Computed values

## HfZrMo4N6 in P312
DFT-PBEsol results
second-order elastic constant C33: 766.3 GPa
second-order elastic constant C44: 264.8 GPa
polycrystalline Poisson's ratio ν (Hill average): 0.234
polycrystalline P-wave velocity: 7.944 km s⁻¹
S-wave velocity of the polycrystalline material: 4.681 km s⁻¹
Debye temperature Θ_D from the average sound velocity: 707.4 K

## AlAsO4 in I-4
DFT-PBE results
second-order elastic constant C33: 49.23 GPa
second-order elastic constant C44: 18.63 GPa
polycrystalline Poisson's ratio ν (Hill average): 0.185
polycrystalline P-wave velocity: 4.197 km s⁻¹
S-wave velocity of the polycrystalline material: 2.608 km s⁻¹
Debye temperature Θ_D from the average sound velocity: 335.5 K

## CsRbClI in No. 160
DFT-PBE results
second-order elastic constant C33: 16.00 GPa
second-order elastic constant C44: 7.97 GPa
polycrystalline Poisson's ratio ν (Hill average): 0.276
polycrystalline P-wave velocity: 2.337 km s⁻¹
S-wave velocity of the polycrystalline material: 1.299 km s⁻¹
Debye temperature Θ_D from the average sound velocity: 118.0 K

## RbPb2PBr2 in No. 187
DFT-PBEsol results
second-order elastic constant C33: 65.50 GPa
second-order elastic constant C44: 20.71 GPa
polycrystalline Poisson's ratio ν (Hill average): 0.305
polycrystalline P-wave velocity: 2.893 km s⁻¹
S-wave velocity of the polycrystalline material: 1.532 km s⁻¹
Debye temperature Θ_D from the average sound velocity: 161.7 K